DFT results

CuPbSeF (P4/nmm) by DFT (PBEsol) -> c<sub>13</sub> 61.54 GPa, c<sub>33</sub> 79.70 GPa, c<sub>44</sub> 21.45 GPa, Voigt-Reuss-Hill Poisson ratio ν<sub>VRH</sub> 0.365, polycrystalline P-wave velocity 3.452 km s⁻¹, polycrystalline shear wave velocity 1.593 km s⁻¹
ordered Cs<sub>1.5</sub>Rb<sub>0.5</sub>S (P-4m2) by DFT (PBEsol) -> c<sub>13</sub> 9.89 GPa, c<sub>33</sub> 28.40 GPa, c<sub>44</sub> 5.14 GPa, Voigt-Reuss-Hill Poisson ratio ν<sub>VRH</sub> 0.321, polycrystalline P-wave velocity 2.608 km s⁻¹, polycrystalline shear wave velocity 1.340 km s⁻¹
Ba<sub>4</sub>AsTe<sub>2</sub>I (I4/mmm), in the Ba<sub>4</sub>SbTe<sub>2</sub>I lattice by r2SCAN meta-GGA -> c<sub>13</sub> 8.95 GPa, c<sub>33</sub> 48.74 GPa, c<sub>44</sub> 11.53 GPa, Voigt-Reuss-Hill Poisson ratio ν<sub>VRH</sub> 0.235, polycrystalline P-wave velocity 3.086 km s⁻¹, polycrystalline shear wave velocity 1.816 km s⁻¹
Cu<sub>3</sub>VSSe<sub>3</sub> (R3m) by DFT (PBEsol) -> c<sub>13</sub> 29.47 GPa, c<sub>33</sub> 68.65 GPa, c<sub>44</sub> 28.73 GPa, Voigt-Reuss-Hill Poisson ratio ν<sub>VRH</sub> 0.259, polycrystalline P-wave velocity 3.844 km s⁻¹, polycrystalline shear wave velocity 2.193 km s⁻¹
ZnTiGa2 (P4/mmm) by DFT (PBEsol) -> c<sub>13</sub> 67.86 GPa, c<sub>33</sub> 223.9 GPa, c<sub>44</sub> 71.29 GPa, Voigt-Reuss-Hill Poisson ratio ν<sub>VRH</sub> 0.237, polycrystalline P-wave velocity 5.506 km s⁻¹, polycrystalline shear wave velocity 3.234 km s⁻¹
MnFe2Al3 (P4/mmm) by DFT (PBEsol) -> c<sub>13</sub> 138.3 GPa, c<sub>33</sub> 250.3 GPa, c<sub>44</sub> 143.9 GPa, highest spin magnetic moment among all atomic sites 2.134 μ_B, magnetocrystalline anisotropy energy (MAE, easy axis positive) 0.066 meV/atom, volumetric magnetocrystalline anisotropy K<sub>mc</sub> (positive for easy axis, negative for easy plane) 0.890 MJ/m³
ordered Hf<sub>0.5</sub>Zr<sub>0.5</sub>Fe<sub>2</sub> (P-3m1), in the HfTiFe<sub>4</sub> lattice by DFT (PBEsol) -> c<sub>13</sub> 62.53 GPa, c<sub>33</sub> 277.5 GPa, c<sub>44</sub> 80.27 GPa, highest spin magnetic moment among all atomic sites 1.345 μ_B, Voigt-Reuss-Hill Poisson ratio ν<sub>VRH</sub> 0.206, polycrystalline P-wave velocity 4.532 km s⁻¹
Mg<sub>2</sub>TiHg (P4/mmm) by DFT (PBEsol) -> c<sub>13</sub> 52.71 GPa, c<sub>33</sub> 107.7 GPa, c<sub>44</sub> 57.55 GPa, Voigt-Reuss-Hill Poisson ratio ν<sub>VRH</sub> 0.286
Be<sub>2</sub>Zn<sub>3</sub>SSe<sub>4</sub> (I-4m2) by optPBE-vdW -> c<sub>13</sub> 49.59 GPa, c<sub>33</sub> 99.25 GPa, c<sub>44</sub> 42.99 GPa, Voigt-Reuss-Hill Poisson ratio ν<sub>VRH</sub> 0.276, polycrystalline P-wave velocity 4.933 km s⁻¹, polycrystalline shear wave velocity 2.742 km s⁻¹
RbLiHgTe<sub>2</sub> (I-4m2) by DFT-LDA -> c<sub>13</sub> 15.94 GPa, c<sub>33</sub> 40.56 GPa, c<sub>44</sub> 8.90 GPa, Voigt-Reuss-Hill Poisson ratio ν<sub>VRH</sub> 0.300, polycrystalline P-wave velocity 2.587 km s⁻¹, polycrystalline shear wave velocity 1.383 km s⁻¹
Ta2Sn (I4/mmm) by DFT (PBEsol) -> c<sub>13</sub> 116.7 GPa, c<sub>33</sub> 314.3 GPa, c<sub>44</sub> 99.47 GPa, Voigt-Reuss-Hill Poisson ratio ν<sub>VRH</sub> 0.282, polycrystalline P-wave velocity 4.580 km s⁻¹, polycrystalline shear wave velocity 2.522 km s⁻¹
Ta2In (I4/mmm) by DFT (PBEsol) -> c<sub>13</sub> 107.4 GPa, c<sub>33</sub> 217.5 GPa, c<sub>44</sub> 114.6 GPa, Voigt-Reuss-Hill Poisson ratio ν<sub>VRH</sub> 0.298